8H-silicon carbide (space group P6$_{3}$mc, #186), Pd-for-Si substitution (Pd$_{Si}$) (site 1 of 4), 3.12% Pd-doped by TASK (remark: doubtful: the moment doesn't fit the electron count, so bands are partly filled on this k-mesh) => total magnetization of the cell 0.873 μ_B, maximum spin magnetic moment on a single atom 0.272 μ_B